Calculated properties

* TiPt₃SSe₇ [Cm], In_Pt (site 3 of 3), on 1 of 6 sublattice sites: DFT (LDA) calculated gap between filled and empty levels 0.000 eV
* ilmenite-type ZnGeO3 [R-3], Au substituting for Zn, 1 in 8: DFT-HSE06 calculated gap between filled and empty levels 1.549 eV, net spin moment of the cell 1 μB, largest spin moment on one atom 0.608 μB
* InSbSe₃, neutral V_Se (next to 1 In and 2 Sb) in a sheet, calculated in a cell of 20 atoms: HSEsol calculated gap between filled and empty levels 0.390 eV
* SnSi₄C [P3m1]: DFT-PBEsol calculated gap between filled and empty levels 0.000 eV
* In₅AlN₅As [P3m1], Si_Al, on 1 of 4 sublattice sites: r²SCAN+rVV10 calculated gap between filled and empty levels 0.000 eV
* L12 Pd₃Sn [Pm3̄m], Ti_Sn, on 1 of 8 sublattice sites: DFT-HSE06 calculated gap between filled and empty levels 0.000 eV
* KP [P2₁2₁2₁], Si_P (6-fold site), on 1 of 16 sublattice sites: DFT-r2SCAN calculated gap between filled and empty levels 0.520 eV
* K₂PtAs₂ [C2/c]: DFT-PBEsol calculated gap between filled and empty levels 0.052 eV
* ordered InP₀.₅As₀.₅ [Cm], C_P (site 1 of 4), on 1 of 8 sublattice sites: DFT-PBEsol (remark: doubtful: it relaxed to a cell whose proportions differ from the given one's by over 8%) calculated gap between filled and empty levels 0.000 eV
* CrI₃ [P3̄1m], neutral V_I, calculated in a cell of 24 atoms: HSE06+D3(BJ) calculated gap between filled and empty levels 0.374 eV, net spin moment of the cell 19 μB, largest spin moment on one atom 3.586 μB
* Ti2Fe2Rh2GaAl [P-4m2], Sc substituting for Ti (site 2 of 2), 1 in 8: DFT-r2SCAN calculated gap between filled and empty levels 0.000 eV
* Hf3Pd4Bi2Sb2 [Fmm2], neutral Pd vacancy, 33-atom cell: M06-SX calculated gap between filled and empty levels 0.169 eV
* In7P2As2Sb3 [P1], neutral In vacancy (site 1 of 7), 28-atom cell: DFT-HSE06 calculated gap between filled and empty levels 0.000 eV
* ordered K₀.₅Rb₀.₅UO₃ [Fm3̄m], neutral V_Rb, calculated in a cell of 40 atoms: DFT-HSE06 calculated gap between filled and empty levels 1.430 eV, net spin moment of the cell 7 μB, largest spin moment on one atom 0.931 μB
* Sn₇Si₅ [Pm]: DFT (LDA) calculated gap between filled and empty levels 0.030 eV
* Ag3PS4 [Pmn21], Si substituting for S (site 2 of 3), 1 in 16: DFT-HSE06 calculated gap between filled and empty levels 0.632 eV
* Ga₃PAsSb [P3m1], neutral P_Ga (next to 3 As and 1 P), calculated in a cell of 36 atoms: r²SCAN+D3(BJ)-ATM calculated gap between filled and empty levels 0.000 eV
* CdHg7S4Se4 [Pm]: DFT (LDA) calculated gap between filled and empty levels 0.000 eV
* double perovskite LiLa₂RuO₆, neutral Li_La, calculated in a cell of 40 atoms: DFT-PBEsol (remark: not the ground state) calculated gap between filled and empty levels 0.000 eV
* CdZn2Se3 [I-4m2], neutral Cd interstitial, 30-atom cell: DFT (LDA) calculated gap between filled and empty levels 0.511 eV
* In5Al2PAs6 [Imm2], Sn substituting for In (site 2 of 5), 1 in 10: DFT-PBEsol calculated gap between filled and empty levels 0.000 eV
* AlB₂P₂As [Cmc2₁], neutral V_As, calculated in a cell of 72 atoms: DFT-HSE06 calculated gap between filled and empty levels 0.000 eV
* YAlO₃ perovskite, Se_Al, on 1 of 8 sublattice sites: DFT-PBEsol calculated gap between filled and empty levels 0.556 eV
* ZrPdAs [P6₃/mmc]: BEEF-vdW calculated gap between filled and empty levels 0.000 eV
* rock-salt GaN [Fm-3m], Cl substituting for N, 1 in 27: DFT (LDA) calculated gap between filled and empty levels 0.000 eV
* Tl₂InTiCl₆ [R3̄], S_Cl, on 1 of 18 sublattice sites: HISS calculated gap between filled and empty levels 2.756 eV, net spin moment of the cell 2 μB, largest spin moment on one atom 0.885 μB
* GeSi₈C [Cm], Al_Ge, on 1 of 4 sublattice sites: DFT-HSE06 calculated gap between filled and empty levels 0.000 eV
* ordered SrAuP₀.₅As₀.₅ [P6̄m2], neutral P_As, calculated in a cell of 24 atoms: DFT-PBEsol calculated gap between filled and empty levels 0.000 eV
* RbLiPbCl6 [P312]: DD-RSH-CAM calculated gap between filled and empty levels 4.635 eV
* MgZn3S3Te [Pm], Li substituting for Zn (site 3 of 3), 16.7% Li: BLYP calculated gap between filled and empty levels 0.000 eV
* Fr2NaFeCl6 [Fm-3m], neutral Fe interstitial, 30-atom cell: DFT-r2SCAN calculated gap between filled and empty levels 0.000 eV
* hexagonal YGaO3 [P63cm], Fe substituting for Ga, 1 in 6: GW (G0W0 from r²SCAN) calculated gap between filled and empty levels 3.649 eV